Calculated properties

HSE06 run on Mg2Zn3Al in R-3m, ε_biax = -1.6% in the (0001) plane (remark: doubtful) finished: strain energy Es = 3.382 meV/atom
r2SCAN-L run on TiCu2Ga in Fm-3m finished: ΔHf = -0.23 eV/atom
r2SCAN+rVV10 run on TiV2SnS8 in P2/m finished: total magnetic moment per atom = 0.17 μ_B/atom
LDA run on MoRuGe in P-6m2 finished: theoretical energy gap = 0.00 eV